Calculations on a surface Ir atom (bonded to O and 9 Ir, and to Ga of the adsorbate; 1.2 Å below the adsorbate-free surface's top heavy atom; one of 2 alike) beside reacted GaCl3 (split into Cl2Ga (on Ir) and Cl (on Ir)) on Ir(111), with a quarter layer of O in fcc hollows (2×2) (coverage 0.98 per nm²) with RPBE ΔSCF on r²SCAN+rVV10 geometries (remark: its lab check passed, but had no case like this; other products may be lower) yield a core-level Ir 4f7/2 binding energy (from the Fermi level, calibrated to one measured line) of 60.65 eV and a core-level Ir 4f7/2 binding-energy shift (relative to the substrate's own line) of -0.15 eV.